Calculations on the vacancy–tungsten complex (V_Hf–W_Hf) in ordered Hf0.5Zr0.5O2 (Pc) (polar orthorhombic phase, Hf and Zr in alternate (001) planes, charge -1, spin 1/2, about C1 symmetry, nucleus: Zr with 7 O at 2.03 to 2.30 Å, 4.17 Å from the atom with the most spin) with r²SCAN on HSE06 geometries (remark: this charge is never the stable one; the isotropic part lacks core polarization; in a test radical the isotropic part was over 25% off the all-electron value) yield a Zr-91 spin-dipolar hyperfine constant A_dip (A∥ = A_iso + 2A_dip) of -3.20 MHz.

With HSE06 hybrid DFT, we obtain for Ca on Zr's site next to N on O's site in monoclinic ZrO2 (P21/c) (charge +2, spin 1/2, on the O site with 3 Zr at a mean 2.09 Å, about C1 symmetry, nucleus: Zr with 7 O at 2.04 to 2.32 Å, 3.12 Å from the atom with the most spin) (remark: the isotropic part lacks core polarization) a Zr-91 spin-dipolar hyperfine constant A_dip (A∥ = A_iso + 2A_dip) of -2.20 MHz.